rev-vdW-DF2 predicts that an ordered monolayer of the sulfonic acid C12H26O3S (R-SO3H → RSO3* + ½ H2, R = dodecyl) on bare RuAl(110) surface (remark: not checked against measurements; r2SCAN+rVV10's magnetism here may be an artefact; a small difference, which magnifies errors) has a reaction energy per added molecule (on going from 3.19 to 3.99 per nm², negative if favourable) of -2.4 eV. BEEF-vdW on rev-vdW-DF2 geometries gives an ordered monolayer of the alcohol C10H5F17O (R-OH → RO* + H*, R = 1H,1H,2H,2H-perfluorodecyl, H* on a surface anion) on alpha-phase Al2O3 with a clean exposed (1-102) plane (remark: not checked against measurements; a small difference, which magnifies errors) a reaction energy per added molecule (on going from 2.05 to 2.74 per nm², negative if favourable) of -1.9 eV and a reaction energy per added molecule (on going from 2.74 to 3.08 per nm², negative if favourable) of -3.1 eV. r2SCAN+rVV10 on rev-vdW-DF2 geometries predicts that an ordered monolayer of the thiol C12H26S (R-SH → RS* + H*, R = dodecyl, H* on a surface anion) on pristine (0001) surface of hexagonal La2O3 (remark: not checked against measurements; a small difference, which magnifies errors; at one density or more, includes a rearrangement of the surface) has a reaction energy per added molecule (on going from 2.99 to 3.74 per nm², negative if favourable) of -3.7 eV and a reaction energy per added molecule (on going from 3.74 to 4.99 per nm², negative if favourable) of -0.2 eV. rev-vdW-DF2 predicts that an ordered monolayer of the sulfonic acid C8H18O3S (R-SO3H → RSO3* + H*, R = octyl, H* on a surface anion) on clean (001) surface of monoclinic ZrO2 (remark: not checked against measurements; the surface may rebuild to a lower form; a small difference, which magnifies errors; at one density or more, includes a rearrangement of the surface) has a reaction energy per added molecule (on going from 2.48 to 3.73 per nm², negative if favourable) of -3.2 eV. rev-vdW-DF2 gives an ordered monolayer of the alcohol C12H26O (R-OH → RO* + ½ H2, R = dodecyl) on Al(111) (clean surface) (remark: not checked against measurements; a thicker slab binds a little more weakly; a small difference, which magnifies errors) a reaction energy per added molecule (on going from 3.63 to 4.15 per nm², negative if favourable) of -2.6 eV and a reaction energy per added molecule (on going from 4.15 to 4.84 per nm², negative if favourable) of -1.2 eV. r2SCAN+rVV10 on rev-vdW-DF2 geometries predicts that an ordered monolayer of the alcohol C12H26O (R-OH → RO* + ½ H2, R = dodecyl) on Ir(111) (clean surface) (remark: not checked against measurements; a thicker slab probably binds a little more strongly; a small difference, which magnifies errors) has a reaction energy per added molecule (on going from 3.93 to 4.49 per nm², negative if favourable) of -0.4 eV and a reaction energy per added molecule (on going from 4.49 to 5.24 per nm², negative if favourable) of -0.1 eV. r2SCAN+rVV10 on rev-vdW-DF2 geometries predicts that an ordered monolayer of the thiol C6H6S (R-SH → RS* + ½ H2, R = phenyl) on bare TiC(100) surface (remark: not checked against measurements; a small difference, which magnifies errors) has a reaction energy per added molecule (on going from 3.06 to 3.57 per nm², negative if favourable) of -0.8 eV and a reaction energy per added molecule (on going from 3.57 to 4.29 per nm², negative if favourable) of -0.1 eV. rev-vdW-DF2 gives an ordered monolayer of the phosphonic acid C7H9O3P (R-PO(OH)2 → RPO3H* + ½ H2, R = benzyl) on Mo(110) (clean surface) (remark: not checked against measurements; a small difference, which magnifies errors) a reaction energy per added molecule (on going from 3.58 to 4.09 per nm², negative if favourable) of -3.9 eV and a reaction energy per added molecule (on going from 4.09 to 4.77 per nm², negative if favourable) of -1.8 eV.